amorphous indium gallium zinc oxide with an atomic ratio of In:Ga:Zn = 1:4:1, O atom (bonded to 1 In, 1 Ga and 1 Zn; 3.41 Å from the defect) at an O vacancy (charge 0; the missing O was bonded to 2 Ga and 1 Zn; nearest metals Ga at 1.6 Å, Zn at 1.7 Å, Ga at 2.2 Å, Ga at 2.6 Å and In at 3.3 Å) by LAK on r2SCAN geometries (remark: such values missed their lab check; a learned potential made the glass) => quadrupole coupling C_Q of ¹⁷O -3.73 MHz
In-Zn-O in the amorphous phase (In:Zn at. ratio 2:1), O atom (bonded to 4 In; 3.32 Å from the defect) at interstitial H (charge +1; as a hydroxyl; nearest metals Zn at 2.4 Å, In at 2.6 Å, In at 2.8 Å, In at 2.9 Å and In at 3.0 Å) by HSE06 on r2SCAN geometries (remark: such values missed their lab check; a learned potential made the glass; the structure isn't a minimum in HSE06) => quadrupole coupling C_Q of ¹⁷O -3.89 MHz
amorphous Ga2O3, O atom (bonded to 3 Ga; 2.88 Å from the defect) (the lower in coupling of 2 such) at an O vacancy holding one H (charge -1; as H on metal; the missing O was bonded to 3 Ga; nearest metals Ga at 1.6 Å, Ga at 1.9 Å, Ga at 2.1 Å, Ga at 3.2 Å and Ga at 3.4 Å) by r2SCAN (remark: such values missed their lab check; a learned potential made the glass; metals trap two of the electrons) => quadrupole coupling C_Q of ¹⁷O 5.50 MHz, field-gradient asymmetry η 0.21
amorphous indium gallium zinc oxide with an atomic ratio of In:Ga:Zn = 1:1:2, O atom (bonded to 1 In and 2 Zn; 2.97 Å from the defect) at an O vacancy with one H 2.2 Å away (charge -1; as H on metal; the missing O was bonded to 2 Ga and 1 Zn; the metals nearest to the vacant site are Ga at 1.6 Å, Zn at 1.7 Å, Ga at 2.7 Å, Zn at 3.1 Å and Zn at 3.2 Å) by r2SCAN (remark: such values missed their lab check; a learned potential made the glass; metals trap two of the electrons, and in HSE06 such forms are almost never as stable as charge +1; includes a lasting rearrangement of the glass) => quadrupole coupling C_Q of ¹⁷O 4.74 MHz, field-gradient asymmetry η 0.50
amorphous In-Ga-Zn oxide (In:Ga:Zn = 2:3:1), O atom (bonded to 1 In and 2 Ga; 3.29 Å from the defect) at an O vacancy with one H 2.5 Å away (charge -1; as H on metal; the missing O was bonded to 2 In, 1 Ga and 1 Zn; the metals nearest to the vacant site are In at 1.6 Å, Ga at 1.7 Å, Zn at 2.3 Å, In at 2.6 Å and In at 3.5 Å) by r2SCAN (remark: such values missed their lab check; a learned potential made the glass; metals trap two of the electrons, and in HSE06 such forms are almost never as stable as charge +1) => quadrupole coupling C_Q of ¹⁷O 4.79 MHz, field-gradient asymmetry η 0.65
In-Ga-O in the amorphous phase (In:Ga at. ratio 2:1), O atom (bonded to 3 In and 1 Ga; 3.96 Å from the defect) at interstitial H (charge -1; as a hydroxyl; nearest metals Ga at 2.4 Å, In at 2.5 Å, In at 2.7 Å, In at 2.9 Å and In at 3.0 Å) by r2SCAN (remark: such values missed their lab check; a learned potential made the glass; the structure isn't a minimum in HSE06; it may ionize in a larger cell; metals trap two of the electrons, and in HSE06 such forms are almost never as stable as charge +1) => quadrupole coupling C_Q of ¹⁷O 3.69 MHz, field-gradient asymmetry η 0.24
In-Ga-O in the amorphous phase (In:Ga at. ratio 1:2), O atom (bonded to 1 In and 2 Ga at 1.82 to 2.33 Å), quenched structure 8, no defects by r2SCAN (remark: such values missed their lab check; a learned potential made the glass) => quadrupole coupling C_Q of ¹⁷O 6.06 MHz, field-gradient asymmetry η 0.49
amorphous indium gallium zinc oxide with an atomic ratio of In:Ga:Zn = 3:2:1, O atom (bonded to 2 In, 1 Ga and 1 Zn; 3.26 Å from the defect) at an O vacancy with one H 6.8 Å away (charge +1; as H on metal; the missing O was bonded to 2 In, 1 Ga and 1 Zn; the metals nearest to the vacant site are Zn at 1.9 Å, In at 1.9 Å, Ga at 2.3 Å, In at 2.5 Å and In at 3.4 Å) by r2SCAN (remark: such values missed their lab check; a learned potential made the glass; includes a lasting rearrangement of the glass) => quadrupole coupling C_Q of ¹⁷O 4.70 MHz, field-gradient asymmetry η 0.22
amorphous InGaZnO4 of low density (5.24 g/cm³), O atom (bonded to 2 In and 1 Zn; 3.59 Å from the defect) at an O vacancy with one H 2.6 Å away (charge -1; as H on metal; the missing O was bonded to 2 In and 2 Zn; the metals nearest to the vacant site are In at 1.6 Å, In at 2.0 Å, Zn at 2.2 Å, Zn at 2.3 Å and Ga at 3.4 Å) by r2SCAN (remark: such values missed their lab check; a learned potential made the glass; metals trap two of the electrons, and in HSE06 such forms are almost never as stable as charge +1) => quadrupole coupling C_Q of ¹⁷O 4.73 MHz, field-gradient asymmetry η 0.56
In-Ga-O in the amorphous phase (In:Ga at. ratio 1:5), O atom (bonded to 1 In and 2 Ga at 1.82 to 2.13 Å), quenched structure 4, no defects by HSE06 on r2SCAN geometries (remark: such values missed their lab check; a learned potential made the glass) => quadrupole coupling C_Q of ¹⁷O 5.16 MHz
Ga-Zn-O in the amorphous phase (Ga:Zn at. ratio 1:2), O atom (bonded to 3 Ga; 3.73 Å from the defect) at interstitial H (charge +1; as a hydroxyl; nearest metals Ga at 2.5 Å, Zn at 2.5 Å, Zn at 2.8 Å, Ga at 3.0 Å and Zn at 3.3 Å) by HSE06 on r2SCAN geometries (remark: such values missed their lab check; a learned potential made the glass; includes a lasting rearrangement of the glass) => quadrupole coupling C_Q of ¹⁷O 6.33 MHz
Ga-Zn-O in the amorphous phase (Ga:Zn at. ratio 5:1), O atom (bonded to 3 Ga and 1 Zn at 1.83 to 2.13 Å), quenched structure 6, no defects by HSE06 on r2SCAN geometries (remark: such values missed their lab check; a learned potential made the glass) => quadrupole coupling C_Q of ¹⁷O -2.36 MHz
In-Ga-O in the amorphous phase (In:Ga at. ratio 1:1), O atom (neighbours Ga at 1.90 Å (which has 4 O), In at 2.05 Å (5 O), In at 2.16 Å (5 O); 2.36 Å from the defect) at interstitial H (charge -1; as H on metal; nearest metals Ga at 1.7 Å, In at 1.9 Å, Ga at 2.9 Å, Ga at 3.0 Å and In at 3.5 Å) by LAK on r2SCAN geometries (remark: such values missed their lab check; a learned potential made the glass; usually not the lowest form at this charge) => quadrupole coupling C_Q of ¹⁷O 4.17 MHz, field-gradient asymmetry η 0.23
Ga-Zn-O in the amorphous phase (Ga:Zn at. ratio 2:1), O atom (bonded to 3 Ga at 1.82 to 1.96 Å), quenched structure 3, no defects by HSE06 on r2SCAN geometries (remark: such values missed their lab check; a learned potential made the glass) => quadrupole coupling C_Q of ¹⁷O 3.77 MHz
amorphous indium gallium zinc oxide with an atomic ratio of In:Ga:Zn = 1:2:1, O atom (bonded to 2 In, 1 Ga and 1 Zn; 4.00 Å from the defect) at an O vacancy (charge 0; the missing O was bonded to 2 Ga and 1 Zn; nearest metals Zn at 1.6 Å, Ga at 1.7 Å, Ga at 2.3 Å, Ga at 2.8 Å and Zn at 3.7 Å) by HSE06 on r2SCAN geometries (remark: such values missed their lab check; a learned potential made the glass) => quadrupole coupling C_Q of ¹⁷O 2.36 MHz
amorphous Ga-Zn oxide (Ga:Zn = 1:1), O atom (bonded to 2 Ga and 2 Zn; 2.72 Å from the defect) at an O vacancy holding two H (charge 0; as two H on metals; the missing O was bonded to 2 Ga and 1 Zn; nearest metals Ga at 1.7 Å, Ga at 2.0 Å, Zn at 2.4 Å, Zn at 3.0 Å and Zn at 3.3 Å) by HSE06 on r2SCAN geometries (remark: such values missed their lab check; a learned potential made the glass) => quadrupole coupling C_Q of ¹⁷O 4.38 MHz
amorphous In-Ga-Zn oxide (In:Ga:Zn = 4:1:1), O atom (bonded to 2 Ga and 2 Zn; 3.54 Å from the defect) at interstitial H (charge +1; as a hydroxyl; nearest metals Zn at 2.3 Å, Ga at 2.5 Å, In at 2.6 Å, In at 3.4 Å and In at 3.4 Å) by HSE06 on r2SCAN geometries (remark: such values missed their lab check; a learned potential made the glass; includes a lasting rearrangement of the glass) => quadrupole coupling C_Q of ¹⁷O -4.09 MHz
amorphous Ga-Zn oxide (Ga:Zn = 1:5), O atom (bonded to 4 Zn; 3.35 Å from the defect) at an O vacancy with one H 2.1 Å away (charge -1; as H on metal; the missing O was bonded to 1 Ga and 2 Zn; the metals nearest to the vacant site are Ga at 1.4 Å, Zn at 1.7 Å, Zn at 1.7 Å, Zn at 2.9 Å and Ga at 3.2 Å) by LAK on r2SCAN geometries (remark: such values missed their lab check; a learned potential made the glass; metals trap two of the electrons, and in HSE06 such forms are almost never as stable as charge +1) => quadrupole coupling C_Q of ¹⁷O -2.58 MHz
amorphous indium gallium zinc oxide with an atomic ratio of In:Ga:Zn = 2:1:3, O atom (bonded to 1 In, 1 Ga and 2 Zn; 2.64 Å from the defect) at an O vacancy with two H 3.6 and 3.9 Å away (charge +2; as one H on metal and a hydroxyl; the missing O was bonded to 1 In and 3 Zn; the metals nearest to the vacant site are Zn at 1.7 Å, Zn at 2.2 Å, Zn at 2.2 Å, In at 2.5 Å and Zn at 3.0 Å) by r2SCAN (remark: such values missed their lab check; a learned potential made the glass) => quadrupole coupling C_Q of ¹⁷O 3.29 MHz, field-gradient asymmetry η 0.62
In-Zn-O in the amorphous phase (In:Zn at. ratio 1:5), O atom (bonded to 2 In and 2 Zn; 3.83 Å from the defect) at interstitial H (charge +1; as a hydroxyl; nearest metals Zn at 2.2 Å, Zn at 2.4 Å, Zn at 2.4 Å, Zn at 2.7 Å and In at 2.7 Å) by LAK on r2SCAN geometries (remark: such values missed their lab check; a learned potential made the glass; includes a lasting rearrangement of the glass) => quadrupole coupling C_Q of ¹⁷O -2.85 MHz
amorphous In-Zn oxide (In:Zn = 1:3), O atom (bonded to 2 In and 2 Zn; to 2 In and 1 Zn without the defect; 2.88 Å from the defect) at interstitial H (charge -1; as H on metal; nearest metals In at 1.8 Å, Zn at 2.5 Å, Zn at 2.6 Å, Zn at 2.7 Å and Zn at 3.2 Å) by LAK on r2SCAN geometries (remark: such values missed their lab check; a learned potential made the glass; usually not the lowest form at this charge; the sign means little, as η is near 1) => quadrupole coupling C_Q of ¹⁷O -1.75 MHz
amorphous indium gallium zinc oxide with an atomic ratio of In:Ga:Zn = 1:3:6, O atom (bonded to 2 Ga and 1 Zn at 1.82 to 1.89 Å), quenched structure 6, no defects by HSE06 on r2SCAN geometries (remark: such values missed their lab check; a learned potential made the glass) => quadrupole coupling C_Q of ¹⁷O 4.76 MHz
amorphous In-Zn oxide (In:Zn = 1:2), O atom (bonded to 2 In and 2 Zn at 1.90 to 2.26 Å), defect-free, quenched sample 4 by r2SCAN (remark: such values missed their lab check; a learned potential made the glass) => quadrupole coupling C_Q of ¹⁷O 2.84 MHz, field-gradient asymmetry η 0.34
In-Zn-O in the amorphous phase (In:Zn at. ratio 5:1), O atom (bonded to 3 In and 1 Zn at 2.14 to 2.25 Å), quenched structure 6, no defects by HSE06 on r2SCAN geometries (remark: such values missed their lab check; a learned potential made the glass) => quadrupole coupling C_Q of ¹⁷O 2.32 MHz